DFT results

RPBE ΔSCF on r2SCAN+rVV10 geometries run on clean NiSi(010) (Pnma setting, b the shortest axis), surface Ni atom (bonded to 4 Si, and to S of the adsorbate; 0.1 Å above the adsorbate-free surface's top heavy atom) beside reacted SOCl2 (split into OS (on Ni and Si) and 2 × Cl (on Si)), surface coverage 0.89 nm⁻² (remark: its lab check passed, but had no case like this; the thin slab distorts; the surface is metastable, as it has a lower form; other products may be lower) finished: Ni 2p3/2 chemical shift referenced to the substrate's own Ni 2p3/2 line = -0.72 eV